First-principles data

Crystal & System & Theory & Remark & Minimum interatomic distance between Hf of the adsorbed molecule and Ru of the substrate surface [Å] & Minimum interatomic distance between Cl of the adsorbed molecule and Ru of the substrate surface [Å] & Maximum Hf-Cl bond elongation upon adsorption [%] & net Bader charge on the adsorbed molecule [e] \\
\hline
clean (101̄0) facet of Ru & HfCl4 adsorbed, slab cell with a surface area of 0.92 nm² & r²SCAN+rVV10 & r2SCAN+rVV10's magnetism here may be an artefact & 2.56 & 2.43 & 9 & -0.34 \\